Q: What does r²SCAN give for CaFe2PN4 [I-42m]?
A: The largest site-resolved magnetic moment is 3.30 μB, the net magnetization is 0.00 T, the absolute DOS spin polarization at EF is 0.0 % and the energy of the lowest non-ferromagnetic order relative to the ferromagnetic state is -223 meV per magnetic atom.

Task: estimate the r²SCAN result for K3P7 [R3m].
Answer: r2SCAN electronic dielectric constant 4.09

Q: What does r²SCAN give for AuCl6Tl [F-43m, cubic]?
A: The mean atomic volume is 29.9 Å3/atom.

Task: estimate the PBE+U result for FeO3Sb [P4mm, tetragonal].
Answer: largest site-resolved magnetic moment 3.58 μB, net magnetization 0.00 T and energy of the lowest non-ferromagnetic order relative to the ferromagnetic state -127 meV per magnetic atom

Q: What does r2SCAN+U give for Na3MnGaO3F2 [P3m1]?
A: The largest site-resolved magnetic moment is 3.89 μB, the net magnetization is 0.00 T and the energy of the lowest non-ferromagnetic order relative to the ferromagnetic state is -212 meV per magnetic atom.

Task: estimate the r2SCAN+U result for F4Fe2Mn3O4 [R3m, rhombohedral].
Answer: theoretical density 4.20 g/cm³ and energy above the lowest-energy combination of other phases 98 meV atom⁻¹

Task: estimate the r2SCAN+rVV10 result for silver orthovanadate (Ag3VO4) [C2/c, monoclinic].
Answer: shear modulus G 15 GPa and Young's modulus of elasticity 41 GPa

Q: What does r²SCAN give for ClCu2O4P [P21/c, monoclinic] (remark: the crystal is unstable)?
A: The decomposition energy per O2 released is -1.50 eV per molecule.